First-principles data

1. tetragonal SnPbTe₂ (P4/mmm): GGA-PBEsol volume 32.2 Å³/atom
2. orthorhombic Al₅Ge (Cmmm): GGA-PBEsol density of states within about 0.2 eV of the Fermi level 0.420 states/eV per atom
3. HfZrMoN3 (P-6m2): r2SCAN+SOC volume 11.2 Å³/atom
4. PtIrNi2Si2 (P3m1): GGA-PBEsol lowest optical phonon at the zone centre (negative if imaginary) 104.9 cm⁻¹, resistivity from phonons at 300 K (in the basal plane) 11.77 μΩ cm, resistivity from phonons at 300 K (along c) 19.41 μΩ cm, electron-phonon coupling constant λ 0.224, electrons' mean free path at 300 K 10.92 nm
5. ZrCu5Sb (P4/mmm): GGA-PBEsol theoretical band gap 0.00 eV
6. Nb3IrPt2 (P4/mmm): PET-OMat-S (machine-learned potential) (remark: without LO-TO splitting) highest zone-center phonon 218 cm-1
7. HfTiNbCu (P4mm): HSE lowest optical phonon at the zone centre (negative if imaginary) 111.4 cm⁻¹
8. tetragonal K₂MgSnTe₄ (I4̄2m): GGA-PBEsol hole mass (harmonic mean over directions) 0.585 m_e, shear modulus (Hill average) 11.36 GPa, Young's modulus (Hill average) 28.45 GPa, elastic constant C11 32.19 GPa, elastic constant C12 11.94 GPa
9. monoclinic Zn₂HgGe₃As₆ (C2): LDA density of states within about 0.4 eV of the Fermi level 0.161 states/eV per atom
10. orthorhombic Ti₂Cr (Cmcm), -1.5% isotropic strain within the (001) plane: SevenNet-l3i5 (machine-learned potential) energy relative to the unstrained cell 3.910 meV/atom, mean in-plane stress, positive in tension -3.005 GPa
11. monoclinic SrZn₂F₆ (C2/m), +2.4% isotropic strain within the (001) plane: r²SCAN lattice constant a 10.43 Å, lattice constant b 4.107 Å, lattice constant c 7.360 Å, density 4.098 g/cm³, mean distance to the nearest neighbour 2.046 Å, shortest distance from Zn to its first shell of neighbours 1.938 Å
12. orthorhombic Ru₂AgCu₃ (Amm2): BEEF-vdW density of states within about 0.2 eV of the Fermi level 1.263 states/eV per atom